First-principles data

According to LDA, Mg2CdZn2O5 (space group R3m) (+0.75% biaxial strain in the (10-10) plane) has a volume of 12.5 Å³/atom.

According to PBE, RuCo4Si10 (space group C2/m, monoclinic) (-0.75% uniaxial strain along [010]) has a volume of 13.2 Å³/atom.